At the rev-vdW-DF2 level, F in place of one Rh atom 4.3 Å below the Al/Rh-terminated RhAl(110) surface shows a vertical position of F above the clean surface's outermost atoms of -3.96 Å, a Δr(F) relative to the lattice site of 0.79 Å, a shortest F–Al distance of 1.97 Å, a q_Bader(F) of -0.99 e and a largest atomic displacement in the host lattice of 0.17 Å.

According to r2SCAN+rVV10, a full inhibitor layer of trimethoxy(phenyl)silane (bound by SiPh(OMe)3 → SiC8H11O2* + CH3O*) on bare TiN(100) surface (1.78 nm² cell, 1.1 molecules per nm²) (remark: the full layer's count is a toss-up) has a maximum pinhole diameter after loss of the most weakly bound molecule of 8.6 Å, an A_vdW/A_surface, with A_vdW the area covered by the molecules' van der Waals spheres of 0.79, a largest opening diameter of 3.3 Å and an average layer height above the surface, taken at the molecules' uppermost atoms of 4.3 Å.

At the rev-vdW-DF2//r2SCAN+rVV10 level, the reaction [C4H10O3Si]H* + MoO2Cl2 → [C4H10O3Si]MoO2Cl* + HCl at a full inhibitor layer of butyltrihydroxysilane (bound by Si(nBu)(OH)3 + NH2* → SiC4H11O3* + NH3; 3.4 per nm²) on a-Si3N4 with 4.3 NH2/nm² and 4.3 NH/nm² (1.16 nm² cell) (remark: not checked against measurements; its edge-sharing tetrahedra may be unusually reactive; one patch of a glass that a learned potential made; the separated products may be too high; the slab has a lower form) shows an energy of the separated products relative to the separated reactants of 0.18 eV.

According to LAK + defect scattering theory, the C_Si defect in ZrSi2 (zirconium disilicide) (space group Cmcm) (the 4c Si site whose nearest neighbor is Si at 2.60 Å) (remark: not checked against measurements) has an isotropic average of the dilute-limit defect resistivity per at.% of 38.3 μΩ cm per at.%.

According to rev-vdW-DF2, the band of the symmetric Si-H stretch of SiH3 bonded to Ge (one mode per cell) at the reacting site after the step SiH4(g) → SiH3* + H* (at neighbouring atoms of two dimers in one row (bare Si and bare Ge)) on clean Si(001)-2×1 (2.4 nm² cell) (remark: the product may have lower forms) has a ν̃_harm of 2131 cm⁻¹.

According to rev-vdW-DF2//r2SCAN+rVV10, the reaction Zr(hfac)4* → Zr vacancy + Zr(hfac)4(g) at a top Zr atom (originally bonded to 6 F) on β-ZrF4(100) (1.54 nm² cell) (remark: not checked against measurements; a state may be metastable; crowded by its periodic images) has a ΔE_des of the etch product of 1.10 eV.

According to RPBE + dilute-defect thermodynamics, Al2Y (space group Fd-3m) (0.2 at.% excess Y) (remark: the same calculation in r2SCAN missed its lab check on diffusion in compounds; a lower path may exist) has an Arrhenius activation energy of diffusion by Y interstitials at 300 °C, including defect formation and migration of 4.96 eV.

According to r2SCAN+rVV10, an inhibitor layer of (diethylamino)trimethylsilane (bound by SiMe3(NEt2) → SiC7H18N* + ½ H2) on bare Cu(111) (1.48 nm² cell, 0.7 molecules per nm²) (remark: this layer may not form) has a mean net Bader charge of the largest adsorbed fragment per molecule of 0.56 e and a difference in cell dipole moment, inhibited minus uninhibited surface (positive if its positive end points outward) of 1.37 e Å.

According to DFT (r2SCAN), Pd_Co–V_Co in CaF2-type cobalt disilicide (in the lowest form on its migration path) (remark: not checked against measurements) has a lowest eigenvalue of the elastic dipole tensor (positive for lattice expansion) of 3.6 eV, a middle principal value of the elastic dipole tensor Pij (positive = expands the crystal) of 5.0 eV and an elastic dipole tensor, max. principal value (> 0 for expansion) of 5.4 eV.

At the LAK on r2SCAN geometries level, an O atom (neighbours In at 2.11 Å (which has 5 O), In at 2.19 Å (6 O), In at 2.31 Å (6 O), In at 2.37 Å (4 O); 3.1 Å from the defect) at an O vacancy (charge +1; the missing O was bonded to 4 In; nearest metals In at 2.0 Å, In at 2.3 Å, In at 2.4 Å, In at 2.8 Å and In at 4.0 Å) in amorphous In2O3 (remark: a learned potential made the glass; it may ionize in a larger cell; this form is never the stable one in HSE06) shows a s contribution to the local spin moment in the PAW sphere of 0.008 electrons and an atomic p spin population (PAW sphere) of 0.081 electrons.

According to hybrid DFT (HSE06), regular In-O bond near the a-Al2O3/a-In3GaZn2O8 interface (3.3 Å into the amorphous In3GaZn2O8 from interface 2, total charge 0, reaction: among the atoms of In-O + HF, a step that breaks Zn-O and O-H and forms Zn-O, Zn-O and O-H) (remark: one path at one site in one model; a more direct path may be much lower; not checked against measurements) has an energy of the transition state with respect to the neutral site plus free HF of 0.43 eV.

At the r2SCAN+rVV10 level, 2H-WS2 (P63/mmc) containing 2.3×10²¹ cm⁻³ substitutional Ta_W defects (12.5% of W sites) (bulk layered crystal, periodic array of neutral dopants, at the undoped r2SCAN+rVV10 lattice, site symmetry -6m2) (remark: not checked against measurements) shows a mean bond distance between the tantalum atom and its first neighbours of 2.430 Å, a Ta offset from the regular lattice position of 0.00 Å and an average bond length of the replaced host atom before doping of 2.409 Å.

According to hybrid DFT (HSE06), the Fe_Ge defect in zinc-blende GeSi (remark: a further charge may be stable; a charge may not be stable; this method missed its lab check) has a lowest stable charge state of -2 e.

At the LAK ΔSCF on r2SCAN geometries level, an In atom (neighbours O at 2.05, 2.14, 2.19, 2.22, 2.25 and 2.36 Å; nearest metal Zn at 3.01 Å; 2.95 Å from the defect) at interstitial H (charge +1; as a hydroxyl; nearest metals Zn at 2.4 Å, Zn at 2.6 Å, Zn at 2.9 Å, In at 2.9 Å and In at 3.4 Å) in amorphous InGaZnO_x (In/Ga/Zn molar ratio 1/1/2) (remark: not checked against measurements; a learned potential made the glass; without the cell's charged background, about 0.2 eV higher per unit of positive charge) shows an EB(In 3d) − ⟨EB(In 3d, defect-free film)⟩ of 0.24 eV.

At the HISS + one-dimensional multiphonon theory with HSE06 coupling level, the Ru_Hf defect in monoclinic hafnium dioxide (space group P21/c) (net spin 2 μB at charge 0 and 1 μB at charge -1) (remark: the host also self-traps holes; from an extrapolated curve; other routes probably dominate; such values missed their lab check badly, and real capture can be far faster) shows a direct nonradiative multiphonon hole capture cross section at T = 300 K, initial charge state -1 of 7.2e-24 cm².

According to RPBE//rev-vdW-DF2, an adlayer of (CH3)3CN on Si-terminated NbSi2(10-12) (2.05 nm² cell) (remark: not checked against measurements; the surface itself rearranges; may be far too high, as forms that rebuild the surface were set aside) has an average formation energy per adsorbate at a coverage of 4.4 nm⁻², relative to gas-phase CH4, NH3 and H2 of 4.84 eV and an average formation energy per adsorbate at a coverage of 4.9 nm⁻², relative to gas-phase CH4, NH3 and H2 of 5.40 eV.

At the r2SCAN+rVV10 level, (benzene)(1,3-cyclohexadiene)ruthenium adsorbed on amorphous SiO2 with 4.1 F per nm² (coverage 0.69 per nm², intact) (remark: one small patch, and a learned potential made the glass; the surface is metastable, as it has a lower form) shows a surface preparation energy (distortion to the adsorption geometry) of 0.02 eV, a distortion energy of the adsorbate, E_dist,ads of 0.01 eV, an interaction energy between the distorted adsorbate and distorted surface of -0.70 eV and an adsorption energy contribution from nonlocal vdW correlation of -0.56 eV.

According to r2SCAN+rVV10, an adsorbed Si monomer on graphene (remark: not checked against measurements) has an adsorption energy referenced to the isolated gas-phase atom (negative if bound) of -0.541 eV.

At the DFT (r2SCAN) level, an O atom (bonded to 1 In and 2 Ga; 2.74 Å from the defect) at an O vacancy holding one H (charge -1; as H on metal; the missing O was bonded to 2 Ga and 1 Zn; nearest metals Ga at 1.6 Å, Zn at 1.6 Å, Ga at 1.9 Å, Zn at 3.6 Å and Ga at 3.8 Å) in amorphous InGaZnO4 (remark: such values missed their lab check; a learned potential made the glass; metals trap two of the electrons, and in HSE06 such forms are almost never as stable as charge +1; includes a lasting rearrangement of the glass) shows a ¹⁷O quadrupolar coupling constant C_Q of 5.91 MHz and a quadrupolar asymmetry of 0.45.

At the DFT (r2SCAN) level, a free-standing (10-10) nanofilm (thickness 0.51 nm) of TaN (tantalum mononitride) (space group P-6m2) (4 atomic layers, unlike faces with the top one Ta-terminated, 300 K, current along [0001]) (remark: not checked against measurements; a lower magnetic state may have been missed) shows a ballistic Landauer conductance per unit width at μ − EF = -0.2 eV of 6.65 G₀/nm, a ballistic Landauer conductance per unit width at μ − EF = -0.1 eV of 5.21 G₀/nm, a ballistic Landauer conductance per unit width at μ − EF = +0.1 eV of 4.34 G₀/nm and a ballistic Landauer conductance per unit width at μ − EF = +0.2 eV of 4.52 G₀/nm.

At the rev-vdW-DF2 level, the Mo(CO)2–MoSi2(110) adsorption system (tetragonal substrate, molybdenum/silicon surface termination) (remark: this method missed its lab check) shows a formation energy relative to Mo(s), CH4(g), H2O(g) and H2(g) of 2.93 eV.

At the ωB97X-D3(BJ) level, the gas-phase abstraction Ru(dmbd)(CO)3 + H → Ru(CH3C(CH2)C(CH2)CH2)(CO)3 + H2 (dmbd: 2,3-dimethylbutadiene) shows an entropy change of the reaction at 298 K and 1 bar of 22.9 J/(mol K) and a zero-point vibrational energy contribution to the heat of reaction of -9.9 kJ/mol.

At the PBE0-D3(BJ)//ωB97X-D3(BJ) level, the product complex of the gas-phase protolysis Ir(C2H4)2Cp + N2H4 → Ir(NH2NH)(C2H4)2 + CpH (singlet) (remark: not checked against measurements) shows an enthalpy relative to the separated reactants at 298 K of 52.3 kJ/mol.

According to PBE0-D3(BJ), the gas-phase reaction Ba(nacnac)2 → Ba(nacnac) + nacnac (nacnac: N,N'-dimethyl-2,4-pentanediiminato) has a minimum Ba-N distance to the leaving ligand in the reactant of 2.589 Å, a longest Ba–N distance to the leaving group in the reactant of 2.664 Å, a total WMBO to the leaving ligand of 0.30, a net Bader charge on the leaving group in the reactant of -0.79 e and an electronic bond dissociation energy without fragment relaxation of 406 kJ/mol.